Ba5Hf4O13 in I4/mmm was studied in DFT-PBEsol, where its computed lowest direct band-gap energy E_dir equals 3.671 eV.
Within SCAN, TiWMn in I4mm (+1% biaxial strain in the (110) plane) is found to have an electronic DOS in a window of about ±0.2 eV centered on the Fermi energy of 0.412 states/eV per atom and an average electron speed at the Fermi level of 5.446 10⁵ m/s.
tetragonal Al4In2LuY in P4/mmm was studied in DFT-PBEsol, where its electronic DOS in a window of about ±0.2 eV centered on the Fermi energy equals 0.394 states/eV per atom, its G_VRH equals 56.30 GPa, its VRH Young's modulus equals 135.0 GPa, its elastic constant C11 equals 147.5 GPa, its elastic constant C12 equals 42.35 GPa and its elastic constant C13 equals 36.45 GPa.
Ni2Se3 in R-3 was studied in optB86b-vdW, where its electronic DOS in a window of about ±0.2 eV centered on the Fermi energy equals 0.601 states/eV per atom.
Within DFT-r2SCAN, tetragonal CaFe4Ge4La in P4/mmm is found to have a total magnetic moment per atom of 0.93 Bohr magnetons per atom.
orthorhombic Fe3Mo in Cmcm was studied in DFT-PBEsol, where its total magnetic moment per atom equals 1.31 Bohr magnetons per atom.
rhombohedral BeTe7Zn6 in R3 was studied in HSEsol, where its computed lowest direct band-gap energy E_dir equals 2.535 eV.
monoclinic AlAsPSb in Cm was studied in DFT-r2SCAN, where its average of the 4 shortest interatomic distances from the Sb site equals 2.771 Å.